First-principles data

Calculations on Cr1 N5 Ti3 V1 (space group R3m, rhombohedral) with MGGAC yield a net spin moment of 0.3 μ_B/atom.
In experiments on unstrained CsO2 (C11a, I4/mmm), the density is 3.77 g/cm³. In experiments on unstrained CsO2 (CaC2 type, I4/mmm), a = 6.29 Å (larger face-centred tetragonal cell). With DFT-r2SCAN, we obtain for tetragonal CsO2 (space group I4/mmm, tetragonal) (under biaxial strain of -1.2% in the (001) plane) a lattice parameter a of 4.316 angstrom, a lattice parameter c of 7.264 angstrom, a density ρ of 4.046 g/cm^3, a nearest-neighbor distance averaged over all atoms of 1.882 angstrom, a minimum first-shell distance around O of 1.342 angstrom and a first-shell O bond distance (max.) of 1.342 angstrom.
With PET-MAD-S 1.6 (machine-learned potential), we obtain for CaIn2 (space group R-3m) a V/N of 29 Å^3/atom.
Calculations on Mn1 Se1 Te1 (space group P3m1, trigonal) with r2SCAN+rVV10 yield a calculated E_gap of 0.0 eV.